Computed values

At the r2SCAN+rVV10 with HSE06 band edges level, V_Se in tetragonal Ba4In2Te2Se5 (space group P4/mbm) (site at 0 0 0, multiplicity 2, Wyckoff letter a) shows an unpaired electron number in the q = +2 state of 0.00, an unpaired electron number in the q = +1 state of 1 and an unpaired electron number in the q = 0 state of 0.00.